DFT results

Nb3GaC2 (10-12) (No. 194) / r2SCAN / work function: 3.5 eV
NbRu2Be (3 1 1) (No. 225) / r2SCAN / surface energy: 2.8 J/m²
ZnBe2Se3 (No. 9) / G0W0@r2SCAN, before the exciton / computed band gap by G0W0, before the exciton: 4.16 eV
PbTb5Te4 (No. 87) / r2SCAN+rVV10 (remark: 4f moments left out) / magnetic moment: 0.0 μB per atom
ScZr2In (1 1 2) (No. 123) / r2SCAN+rVV10 / surface energy: 1.9 J/m²
CdZn15Ge16O48 (R3) / r2SCANh / volume: 10 Å³ per atom
PbCd24Be7O32 (No. 8) / HSE06 / volume: 14 Å³ per atom
Ni15O16 (No. 166) / r2SCAN / volume: 9 Å³ per atom
CuAl2-type CrSb2 (I4/mcm), no spin / r2SCAN / density: 8.54 g/cm³ / cohesive energy: 2.48 eV/atom / states at Fermi level: 1.007 per eV per atom; vs experimental value: CrSb2 (loellingite, Pnnm): density 7.25 g/cm³ (80 K)
CsTaI6 (No. 15) / an optimally tuned hybrid (PBE-based, with a spin-orbit correction) / computed excess of the least direct gap over the band gap, by the optimally tuned hybrid: 0.00 eV
Sr2NiGe3 (Fmmm), (111) surface, no spin / r2SCAN / work function: 3.5 eV
Cu2ZnSiTe2Se2 (2 0 -1) (No. 5) / r2SCAN / adsorption energy of whole H2 in r2SCAN: -0.25 eV